We ran DFT (r2SCAN) on Pca2_1 Hf<sub>0.5</sub>Zr<sub>0.5</sub>O<sub>2</sub>:Y with 6.25% Y on the cation sublattice and 1.56% compensating plus 1.56% uncompensated V_O on the O sublattice (fully relaxed, one Hf<sub>15</sub>Zr<sub>15</sub>Y<sub>2</sub>O<sub>62</sub> special quasirandom structure (SQS), single-domain, x_1 along the long axis and x_3 along P, with P referenced to fluorite) (remark: not checked against measurements) and found that its elastic stiffness coefficient c44 (Voigt notation) is 83 GPa, its elastic stiffness coefficient c55 (Voigt notation) is 75 GPa and its elastic stiffness coefficient c66 (Voigt notation) is 112 GPa.

When Gd-doped polar orthorhombic ZrO<sub>2</sub> (Pca2₁) with Gd on 6.25% of cation sites and charge-compensating vacancies on 1.56% of O sites (film orientation (001), biaxial strain +2%, one Zr<sub>30</sub>Gd<sub>2</sub>O<sub>63</sub> SQS, switching path: uniform, via Pbcm, oxygen through the cation planes) is calculated with DFT-LDA (remark: the same calculation in r2SCAN+rVV10 missed its lab check; real films switch at far lower fields), the intrinsic coercive field from the maximum slope of the switching path, forward is 15.4 MV/cm and the intrinsic switching field from the maximum slope of the energy path, backward is 13.9 MV/cm.